According to r²SCAN, tetragonal Co₅Al₄Pb (space group P4/mmm, no. 123) (remark: without LO-TO splitting) has a highest Γ-point phonon frequency of 426 cm^-1.
According to GGA-PBEsol, trigonal V₆Sn₂O (space group P3̄m1, no. 164) (remark: without LO-TO splitting) has a highest Γ-point phonon frequency of 578 cm^-1.
According to MACE-MPA-0 (machine-learned potential), Mg2Pb4S5Se (space group Pmm2) (remark: without LO-TO splitting) has a highest Γ-point phonon frequency of 306 cm^-1.
According to LDA, tetragonal CaZn₂SnSi (space group I4̄m2, no. 119) (remark: without LO-TO splitting) has a highest Γ-point phonon frequency of 267 cm^-1.
According to BEEF-vdW, cubic Mg₂Ag₆B (space group Fm3̄m, no. 225) (remark: without LO-TO splitting) has a highest Γ-point phonon frequency of 456 cm^-1.
At the r²SCAN level, rhombohedral AuCoO₂ (space group R3̄m, no. 166) (remark: without LO-TO splitting) shows a highest Γ-point phonon frequency of 663 cm^-1.
At the MACE-MPA-0 (machine-learned potential) level, tetragonal MnAlSn (space group I4mm, no. 107) (remark: without LO-TO splitting) shows a highest Γ-point phonon frequency of 262 cm^-1.
According to HSE06, tetragonal Au₂AgPdIn₂ (space group P4̄m2, no. 115) (remark: without LO-TO splitting) has a highest Γ-point phonon frequency of 157 cm^-1.